{"formula": "Gd3GaO6", "sg": "Cmc21", "xc": "DFT-r2SCAN", "frequency of the lowest-lying optic mode at the zone centre [cm⁻¹]": 71}
{"formula": "Ge2 P4 Sr3", "sg": "P21/c, No. 14", "xc": "r2SCAN+rVV10", "frequency of the lowest-lying optic mode at the zone centre [cm⁻¹]": 48, "max. Gamma-point phonon frequency (incl. LO/TO splitting) [cm⁻¹]": 377, "maximum principal static relative permittivity": 16.1}
{"formula": "ZnTe", "sg": "F-43m", "xc": "r2SCAN+rVV10", "frequency of the lowest-lying optic mode at the zone centre [cm⁻¹]": 181, "max. Gamma-point phonon frequency (incl. LO/TO splitting) [cm⁻¹]": 208, "mean polar phonon frequency [cm⁻¹]": 181}
{"formula": "Hf1 O4 V1", "sg": "P2/c, No. 13", "xc": "r2SCAN+U", "frequency of the lowest-lying optic mode at the zone centre [cm⁻¹]": 116}
{"formula": "ZrTaN", "sg": "P4/nmm", "xc": "DFT-PBEsol", "frequency of the lowest-lying optic mode at the zone centre [cm⁻¹]": 122, "highest Γ-point phonon frequency without LO–TO splitting [cm⁻¹]": 578, "phonon ω_rms [cm⁻¹]": 316}
{"formula": "O7 Ti2 V2", "sg": "P-1, No. 2", "xc": "DFT-r2SCAN", "frequency of the lowest-lying optic mode at the zone centre [cm⁻¹]": 133}
{"formula": "Cu2Ga2TeS3", "sg": "C2", "xc": "r2SCAN+rVV10", "frequency of the lowest-lying optic mode at the zone centre [cm⁻¹]": 71, "max. Gamma-point phonon frequency (incl. LO/TO splitting) [cm⁻¹]": 370, "mean polar phonon frequency [cm⁻¹]": 232}
{"formula": "Gd1 Na1 O4 Ti1", "sg": "Pbcm, No. 57", "xc": "r2SCAN+U", "frequency of the lowest-lying optic mode at the zone centre [cm⁻¹]": -83}
{"formula": "Cd1 Np1 O4", "sg": "Cmmm, No. 65", "xc": "DFT-r2SCAN", "frequency of the lowest-lying optic mode at the zone centre [cm⁻¹]": 86}
{"formula": "Ca5 O6 V1", "sg": "C2/m, No. 12", "xc": "DFT-r2SCAN", "frequency of the lowest-lying optic mode at the zone centre [cm⁻¹]": 188}
{"formula": "Ba1 Mg2 S3", "sg": "Immm, No. 71", "xc": "r2SCAN+rVV10", "frequency of the lowest-lying optic mode at the zone centre [cm⁻¹]": 77, "max. Gamma-point phonon frequency (incl. LO/TO splitting) [cm⁻¹]": 425}
{"formula": "In1 Si1 Te3", "sg": "P-31m, No. 162", "xc": "r2SCAN+rVV10", "frequency of the lowest-lying optic mode at the zone centre [cm⁻¹]": 38, "max. Gamma-point phonon frequency (incl. LO/TO splitting) [cm⁻¹]": 488, "static dielectric constant perpendicular to the layers": 9.34}